Calculated properties

hybrid DFT (HSE06) run on Hf2SnSe6, Se_Sn (q = 0) defect in a sheet, 36 atoms/cell finished: E_vac − E_VBM = 6.51 eV
HSE12s run on Ti2CPb (C2/m, monoclinic) finished: density of states within about 0.4 eV of the Fermi energy = 0.480 states/eV per atom, shear modulus (VRH average) = 58.61 GPa, Hill Young's modulus E_H = 153.1 GPa, ν_VRH = 0.306, speed of sound (longitudinal, polycrystalline) = 4.976 km s⁻¹, transverse elastic wave velocity in the polycrystal = 2.631 km s⁻¹